Calculated properties

DFT (PBEsol) gives the point defect Va_Al⁰ (10-fold site) in MnCo2Al4 (R-3m) (42-atom cell) a mean outward shift of the defect site's first shell of neighbours of -0.099 Å and a largest shift of a host atom of 0.166 Å.
r2SCAN meta-GGA gives a neutral Ag vacancy (site 2 of 5) in Ag12InAl3 (P4/mmm) (32-atom cell) a mean outward shift of the defect site's first shell of neighbours of -0.047 Å and a largest shift of a host atom of 0.078 Å.
r2SCAN meta-GGA predicts that the point defect Cu_Sn⁰ in PdCuSn4 (Fmmm) (24-atom cell) has a mean outward shift of the defect site's first shell of neighbours of -0.101 Å and a largest shift of a host atom of 0.320 Å.
r2SCAN meta-GGA gives a neutral Ca vacancy in Ca2Zn2SiGe (P-6m2) (24-atom cell) a mean outward shift of the defect site's first shell of neighbours of -0.035 Å and a largest shift of a host atom of 0.125 Å.
r2SCAN meta-GGA predicts that the point defect Va_Cd⁰ (site 3 of 5) in PbCd5S6 (Pm) (24-atom cell) has a mean outward shift of the defect site's first shell of neighbours of -0.052 Å and a largest shift of a host atom of 0.481 Å.
r2SCAN meta-GGA gives the point defect Sb_Nb⁰ (site 2 of 5) in TaNb12Sb3 (Pmmm) (32-atom cell) a mean outward shift of the defect site's first shell of neighbours of 0.043 Å and a largest shift of a host atom of 0.161 Å.
DFT (PBEsol) predicts that the point defect Al_Ni⁰ (site 2 of 5) in Ni14GaAl (P4/mmm) (32-atom cell) has a mean outward shift of the defect site's first shell of neighbours of 0.019 Å and a largest shift of a host atom of 0.020 Å.
r2SCAN meta-GGA gives the point defect Ni_W⁰ in WRu2Ni (P4/mmm) (32-atom cell) a mean outward shift of the defect site's first shell of neighbours of -0.008 Å and a largest shift of a host atom of 0.010 Å.
r2SCAN meta-GGA predicts that the point defect Hf_Zr⁰ in HfZrAsP (P-6m2) (32-atom cell) has a mean outward shift of the defect site's first shell of neighbours of -0.017 Å and a largest shift of a host atom of 0.019 Å.
r2SCAN meta-GGA gives the point defect Va_Pt⁰ (next to 10 Pt and 2 Sb) in Pt7Sb (Fm-3m) (32-atom cell) a mean outward shift of the defect site's first shell of neighbours of -0.071 Å and a largest shift of a host atom of 0.166 Å.
r2SCAN meta-GGA predicts that a neutral Cu vacancy in Mg5CuZn4 (P4/mmm) (40-atom cell) has a mean outward shift of the defect site's first shell of neighbours of -0.042 Å and a largest shift of a host atom of 0.067 Å.
r2SCAN meta-GGA predicts that the point defect Va_Y⁰ in Mg2YAu (F-43m) (32-atom cell) has a mean outward shift of the defect site's first shell of neighbours of -0.533 Å and a largest shift of a host atom of 1.089 Å.
r2SCAN meta-GGA gives the point defect Va_Zn⁰ (site 1 of 2) in Zn3GaAl12 (P4/mmm) (32-atom cell) a mean outward shift of the defect site's first shell of neighbours of -0.034 Å and a largest shift of a host atom of 0.074 Å.
r2SCAN meta-GGA predicts that the point defect Y_Al⁰ in Y3MnAl3Ge2 (P-62m) (27-atom cell) (remark: not the ground state) has a mean outward shift of the defect site's first shell of neighbours of 0.102 Å and a largest shift of a host atom of 0.151 Å.
r2SCAN meta-GGA gives the point defect Va_Ba⁰ (next to 4 H) in Ba8Sb4OH2 (I4/mmm) (30-atom cell) a mean outward shift of the defect site's first shell of neighbours of 0.177 Å and a largest shift of a host atom of 0.236 Å.
r2SCAN meta-GGA predicts that the point defect Va_In⁰ (site 1 of 5) in In5Al2P4Sb3 (Cm) (42-atom cell) has a mean outward shift of the defect site's first shell of neighbours of -0.405 Å and a largest shift of a host atom of 0.525 Å.